Calculations on Zn3WN4 (P-43m) with LDA yield a calculated minimum vertical gap between the valence and conduction bands of 2.42 eV.
With HSE06, we obtain for SnI2Cl6 (I4/m) a calculated minimum vertical gap between the valence and conduction bands of 1.66 eV.
Calculations on SiAsH (P3m1) with HSE06 yield a calculated minimum vertical gap between the valence and conduction bands of 3.69 eV.
With r²SCAN+D4, we obtain for uranium oxide tetrafluoride (I4/m) a calculated minimum vertical gap between the valence and conduction bands of 2.40 eV.
Calculations on LiSr(CO3)F (P-6) with HSE06 yield a calculated minimum vertical gap between the valence and conduction bands of 6.78 eV.
With r²SCAN, we obtain for olivine-type Mg2SiS4 a calculated minimum vertical gap between the valence and conduction bands of 3.46 eV.
With HSE06, we obtain for TlBiF4 (thallium bismuth fluoride) (P4/mmm) a calculated minimum vertical gap between the valence and conduction bands of 5.05 eV.
Calculations on Rb2BaO2 (rubidium barium oxide) (P-3m1) with HSE06 yield a calculated minimum vertical gap between the valence and conduction bands of 2.83 eV.